Computed values

Crystal, Space group, Theory, Result, measured
Nb₂PtSe₄S₂, "C2/m, no. 12", r2SCAN+rVV10, V/N 21.4 Å3/atom, -
Y5ScAl4, P4/mmm, r2SCAN, "perceptual lightness L* 80; CIELAB a* (+ red, − green) 1; b* value 1; CIELAB chroma 1", -
Y6Fe2Ga, Immm, r2SCAN, average partial charge on yttrium by Bader partitioning 1.04 e; average partial charge on iron by Bader partitioning -1.94 e; average partial charge on gallium by Bader partitioning -2.39 e, -
Ba5CaMg4, P4/mmm, r2SCAN, "perceptual lightness L* 77; CIELAB a* (+ red, − green) -3; b* value 1; CIELAB chroma 3", -
Heusler Co₂VSn, -, r2SCAN with spin–orbit coupling, spin contribution to the magnetization 0.66 T, saturation moment per atom 0.3 μB (L2_1)
C₉H₁₃CuIN₉S₃, "P1̄, no. 2", r2SCAN+rVV10, magnitude of the I quadrupole coupling constant 218 MHz; highest ν_NQR(I) 61.8 MHz, -
La₃Cu₃Ga, "Cmcm, no. 63", r2SCAN, bulk modulus B 61 GPa, -
Tb₄IrIn, "F4̄3m, no. 216", r2SCAN, number of electrons per f.u. not assigned to any atom 0.04, -
GaPSe₂S₂, "C2, no. 5", r2SCAN+rVV10, "S 3p PDOS per atom integrated over occupied states 4.5; sulfur 3p band centre (filled states only, valence band top at zero) -2.83 eV", -
FeRh₂Pt, "I4̄m2, no. 119", r2SCAN, density of states at the Fermi level 0.94 per eV per atom, -
Ba₂Pt₃ZnSi₄, "P4̄m2, no. 115", r2SCAN, hyperbolic bandwidth 0.00 eV; average interband ε₂ between 800 and 2500 nm 30, -
Ba₂GeAs₂, "P2₁/c, no. 14", r2SCAN+rVV10, average partial charge on barium by Bader partitioning 1.31 e; average partial charge on germanium by Bader partitioning -0.08 e; average partial charge on arsenic by Bader partitioning -1.27 e, -
BiSb3Se6, P21/m, r2SCAN+rVV10, mean Bader atomic volume of bismuth 24.2 Å³; mean Bader atomic volume of antimony 23.8 Å³; mean Bader atomic volume of selenium 31.4 Å³, -
CaFe2O4-type NaTi₂O₄, -, r2SCAN+U, modulus of rigidity 88.7 GPa; Young's modulus E 224 GPa; Poisson ratio 0.26; ρ 4.12 g/cm^3; bulk modulus 157 GPa; universal elastic anisotropy index 0.10, -
ordered Mg₀.₇₅Zn₀.₂₅Po, "P4̄3m, no. 215", r2SCAN+rVV10, mean Bader atomic volume of magnesium 8.3 Å³; mean Bader atomic volume of zinc 19.0 Å³; mean Bader atomic volume of polonium 59.1 Å³, -
La₃Ru₂Ag, "P4/mmm, no. 123", r2SCAN, density of states at the Fermi level 0.41 per eV per atom, -
Rb₃PuF₆, "P2₁/c, no. 14", HSE06, calculated Eg 3.49 eV, -
CaTa₂N₄, "Cmcm, no. 63", r2SCAN, ΔE(VB1–VB2) 0.35 eV, -
magnesium fluoride, "Imma, no. 74", r2SCAN, average partial charge on magnesium by Bader partitioning 1.80 e; average partial charge on fluorine by Bader partitioning -0.90 e, -
Fe₃Ni, "P2/m, no. 10", r2SCAN, V/N 11.5 Å3/atom, -
HfPtZn₂, "Cmcm, no. 63", r2SCAN, V/N 16.2 Å3/atom, -
Ru4Al3B2, P4/mmm, r2SCAN, density of states at the Fermi level 0.25 per eV per atom, -
AgBi₂SbS₅, "Cmc2₁, no. 36", r2SCAN+rVV10, Ag–S nearest-neighbor distance 2.46 Å; Sb–S nearest-neighbor distance 2.47 Å; Bi–S nearest-neighbor distance 2.59 Å, -
Ba₃NF₃, "P2₁/m, no. 11", r2SCAN, C44 22.4 GPa; C55 14.8 GPa; C66 27.4 GPa; C15 -7.8 GPa; C25 -1.0 GPa; C35 -0.8 GPa, -